DFT results

monoclinic Fe3Pt6Ni2Ag in #12, +2.4% equibiaxial strain in (010), other strain components zero by EAM (force field) → energy relative to the unstrained cell 22.03 meV/atom, mean in-plane stress, positive in tension 10.63 GPa
wurtzite CdSe in P63mc, +1.5% uniaxial strain along [0001] by PBE+D3 → energy relative to the unstrained cell 0.926 meV/atom, uniaxial stress, positive in tension 0.810 GPa
rhombohedral NiAgAl2 in #160, (0001) plane strained biaxially by -3% by EAM (force field) (remark: doubtful: it relaxed to a cell whose proportions differ from the given one's by over 8%) → energy relative to the unstrained cell 17.62 meV/atom, mean in-plane stress, positive in tension -6.296 GPa
PbO, nanosheet, +0.5% uniaxial strain along the shortest lattice vector by GGA-PBEsol → energy relative to the unstrained cell -0.009 meV/atom, uniaxial stress, positive in tension -0.010 N/m
hexagonal YLiSi in #189, (0001) plane strained biaxially by -3.6% by GGA-PBEsol → energy relative to the unstrained cell 19.91 meV/atom, mean in-plane stress, positive in tension -4.670 GPa
orthorhombic MnFe2Pd4Pt5 in #25, uniaxial strain ε = -1% along [010] by CHGNet 0.3.0 (machine-learned potential) → energy relative to the unstrained cell 0.245 meV/atom, uniaxial stress, positive in tension -0.486 GPa
Mg3Al2N4 in C2/c, -3% uniaxial strain along [001] by PET-MAD-S 1.6 (machine-learned potential) → energy relative to the unstrained cell 4.535 meV/atom, uniaxial stress, positive in tension -4.258 GPa
monoclinic InAl2GaPAs3 in #6, (001) plane strained biaxially by +1% by GGA-PBE → energy relative to the unstrained cell 2.008 meV/atom, mean in-plane stress, positive in tension 1.311 GPa
trigonal ordered Ge0.25Si0.75 in #156, (0001) plane strained biaxially by +1.5% by CHGNet 0.3.0 (machine-learned potential) → energy relative to the unstrained cell 2.702 meV/atom, mean in-plane stress, positive in tension 1.324 GPa
10H-ZnS, uniaxial strain ε = +1.5% along [0001] by Stillinger-Weber (force field) → energy relative to the unstrained cell 0.882 meV/atom, uniaxial stress, positive in tension 0.938 GPa
SnSe, nanosheet, in-plane strain: +2.25%, biaxial by MACE-MPA-0 (machine-learned potential) → energy relative to the unstrained cell 7.177 meV/atom, mean in-plane stress, positive in tension 1.036 N/m
orthorhombic CuBiSeCl2 in #63, (001) plane strained biaxially by +1.6% by PET-MAD-S 1.6+D3(BJ) (machine-learned potential) → energy relative to the unstrained cell 1.789 meV/atom, mean in-plane stress, positive in tension 0.794 GPa
orthorhombic Ga3PAs2 in #25, (100) plane strained biaxially by +3% by PET-OMat-S (machine-learned potential) → energy relative to the unstrained cell 17.48 meV/atom, mean in-plane stress, positive in tension 3.934 GPa
SrFeCO2 in P4/mmm, -4.5% uniaxial strain along [001] by SevenNet-0 (machine-learned potential) → energy relative to the unstrained cell 38.79 meV/atom, uniaxial stress, positive in tension -26.16 GPa
rhombohedral Ge2BiSb3Te8 in #160, (0001) plane strained biaxially by -0.75% by optB88-vdW → energy relative to the unstrained cell 0.779 meV/atom, mean in-plane stress, positive in tension -0.497 GPa
Li2TaNbO6 in I4mm, -0.75% biaxial strain in the (001) plane by MS2 → energy relative to the unstrained cell 1.352 meV/atom, mean in-plane stress, positive in tension -2.113 GPa
monoclinic Pt4Pd in #12, (001) plane strained biaxially by +0.5% by MACE-MPA-0 (machine-learned potential) → energy relative to the unstrained cell 0.506 meV/atom, mean in-plane stress, positive in tension 1.038 GPa
ScIn3Al2N6 in P3m1, +1.5% uniaxial strain along [0001] by PET-OMAD-S (machine-learned potential) → energy relative to the unstrained cell 2.048 meV/atom, uniaxial stress, positive in tension 3.223 GPa
monoclinic In5Ga3Se5S3 in #6, (001) plane strained biaxially by +3% by SevenNet-0+D3(BJ) (machine-learned potential) → energy relative to the unstrained cell 13.19 meV/atom, mean in-plane stress, positive in tension 2.464 GPa
monoclinic ordered In0.75Ga0.25N in #6, uniaxial [010] strain of +1.6%, laterally clamped by GGA-PBEsol → energy relative to the unstrained cell 2.391 meV/atom, uniaxial stress, positive in tension 3.511 GPa
tetragonal Sr2IrVO6 in #87, +3% equibiaxial strain in (110), other strain components zero by r2SCAN meta-GGA → energy relative to the unstrained cell 26.88 meV/atom, mean in-plane stress, positive in tension 11.58 GPa
rhombohedral HgZnSeTe in #160, uniaxial strain ε = -1% along [0001] by PW91 → energy relative to the unstrained cell 0.576 meV/atom, uniaxial stress, positive in tension -0.548 GPa
t-ZrO2, (001) plane strained biaxially by +2.4% by optB88-vdW → energy relative to the unstrained cell 21.50 meV/atom, mean in-plane stress, positive in tension 12.04 GPa
SnGe6Si in R3m, +1% biaxial strain in the (11-20) plane by PET-OMAD-S (machine-learned potential) → energy relative to the unstrained cell 1.888 meV/atom, mean in-plane stress, positive in tension 1.260 GPa
cubic Cs2SeBr6 in #225, uniaxial strain ε = -2.4% along [111] by MACE-MPA-0+D3(BJ) (machine-learned potential) → energy relative to the unstrained cell 1.333 meV/atom, uniaxial stress, positive in tension -0.518 GPa
BaZnO2 in P3121, +1.5% biaxial strain in the (0001) plane by CHGNet 0.3.0 (machine-learned potential) → energy relative to the unstrained cell 2.490 meV/atom, mean in-plane stress, positive in tension 1.501 GPa
ZnAl2O4 spinel in #227, (001) plane strained biaxially by +2.4% by r2SCAN meta-GGA → energy relative to the unstrained cell 9.363 meV/atom, mean in-plane stress, positive in tension 6.618 GPa
monoclinic In4Ga2P3As3 in #8, uniaxial strain ε = -1% along [001] by PET-OMat-S (machine-learned potential) → energy relative to the unstrained cell 0.419 meV/atom, uniaxial stress, positive in tension -0.530 GPa
orthorhombic Mo2RhPt in #25, (100) plane strained biaxially by -1.6% by MACE-MPA-0 (machine-learned potential) → energy relative to the unstrained cell 9.958 meV/atom, mean in-plane stress, positive in tension -6.615 GPa
monoclinic ordered InP0.5As0.5 in #8, (001) plane strained biaxially by -0.8% by GFN1-xTB (tight binding) → energy relative to the unstrained cell 1.022 meV/atom, mean in-plane stress, positive in tension -0.767 GPa
trigonal HfZrCN in #156, uniaxial strain ε = -1.2% along [1-100] by PET-OMat-S (machine-learned potential) → energy relative to the unstrained cell 2.067 meV/atom, uniaxial stress, positive in tension -4.569 GPa
tetragonal K2PdCl4 in #123, (100) plane strained biaxially by +2.4% by PET-OMAD-S (machine-learned potential) → energy relative to the unstrained cell 3.017 meV/atom, mean in-plane stress, positive in tension 0.670 GPa